{"formula": "Ac3BiSc2S6", "sg": "Cmc2_1, #36", "xc": "r2SCAN+rVV10", "formation energy per atom [eV/atom]": -2.2}
{"formula": "BaGd12Cu3O23F", "sg": "P1", "xc": "HSE06", "formation energy per atom [eV/atom]": -2.9}
{"formula": "LiSbO3", "sg": "C2/m", "xc": "r2SCAN", "formation energy per atom [eV/atom]": -1.8}
{"formula": "Ca3C18F2", "sg": "P3m1, #156", "xc": "r2SCAN+rVV10", "formation energy per atom [eV/atom]": -0.6}
{"formula": "ordered inverse spinel Mg2SnO4", "sg": "P4_122, #91", "xc": "r2SCAN", "formation energy per atom [eV/atom]": -2.5}
{"formula": "double perovskite Sr2NdBiO6", "xc": "r2SCAN", "formation energy per atom [eV/atom]": -2.6}
{"formula": "Zn3RhSe4", "sg": "P-43m, #215", "xc": "r2SCAN", "formation energy per atom [eV/atom]": -0.6}
{"formula": "HfTi3C3N", "sg": "R3m, #160", "xc": "r2SCAN", "formation energy per atom [eV/atom]": -1.2}
{"formula": "NbTcO6", "sg": "P-421m", "xc": "r2SCAN+rVV10", "formation energy per atom [eV/atom]": -2.0}
{"formula": "CaAlCrO4", "sg": "P2_1/m, #11", "xc": "r2SCAN", "formation energy per atom [eV/atom]": -3.0}
{"formula": "MnCoNi3Pt4", "sg": "Cm", "xc": "r2SCAN", "formation energy per atom [eV/atom]": -0.2}
{"formula": "CsAgTe", "sg": "Pmma, #51", "xc": "r2SCAN+rVV10", "formation energy per atom [eV/atom]": -0.7}
{"formula": "Ni4B3", "sg": "P21/c", "xc": "r2SCAN", "formation energy per atom [eV/atom]": -0.3, "experiment": "Ni4B3 (orthorhombic, Pnma): formation enthalpy -179.1 kJ/mol, or -0.2652 eV/atom (298 K)"}
{"formula": "Co2NiGe3", "sg": "Cmmm", "xc": "r2SCAN", "formation energy per atom [eV/atom]": -0.1}
{"formula": "CaYGe3", "sg": "Pmmn, #59", "xc": "r2SCAN", "formation energy per atom [eV/atom]": -0.7}
{"formula": "IrTaO5", "sg": "Cc, #9", "xc": "r2SCAN", "formation energy per atom [eV/atom]": -1.9}